First-principles data

At the r²SCAN+rVV10 level, the (100) face of stibnite (Sb2S3) shows a semilocal electron affinity of 4.13 eV and a semilocal ionisation energy of 5.60 eV.

At the r²SCAN+rVV10 level, the (010) orthorhombic Na2Ca2(CO3)3 surface (Amm2, orthorhombic) (remark: a learned potential puts a cut that couldn't be used 0.09 J/m² lower) shows a semilocal electron affinity of 0.23 eV and a semilocal ionisation energy of 5.55 eV.